Fe5V3 (Im-3m) by r2SCAN → ⟨V_Bader⟩(V) 10.4 Å³, ⟨V_Bader⟩(Fe) 13.3 Å³
Rh2CoMgN (P4/mmm) by r2SCAN → average Bader charge of Mg 1.61 e, average Bader charge of Co 0.40 e, average Bader charge of Rh -0.43 e, average Bader charge of N -1.16 e
V3BiSr2O11 (P-1) by HSE06 → computed E_gap 4.0 eV
ZnSc4N2S (P-6m2) by r2SCAN → reflectance trough wavelength 580 nm, reflectivity at the dip 28 %
PtVS2 (P63/mmc) by r2SCAN → bare Drude plasma energy 3.72 eV, lowest of the three principal unscreened plasma energies 1.51 eV, lowest bulk plasmon energy 23.31 eV, solar absorptance of an opaque sample 53 %, VLT (10 nm film) 34 %, width of the energy range where the principal components of Re ε differ in sign 0.00 eV
Pd8Zr2Si (Immm) by r2SCAN → intensity reflection coefficient at 450 nm 51 %, intensity reflection coefficient at 550 nm 52 %, intensity reflection coefficient at 633 nm 49 %, intensity reflection coefficient at 650 nm 49 %
Al4Cu2Sc3 (C2/m) by r2SCAN → average Bader charge of Sc 1.46 e, average Bader charge of Cu -1.83 e, average Bader charge of Al -0.18 e
PtBa2Ge (P21/m) by r2SCAN → number of electrons in occupied 4p states per Ge atom 3.8, mean energy of the filled germanium 4p states measured from the Fermi level -2.01 eV